DFT results

Compound, Space group, System, Theory, Result
InLiO, P4/mmm, "(110) surface, 10.4 Å film", PBEsol, density of states within about 0.2 eV of the Fermi level 0.144 states/eV per atom
Al3N2P, P3m1, -, PET-OMat-S (machine-learned potential), energy of formation -0.90 eV/atom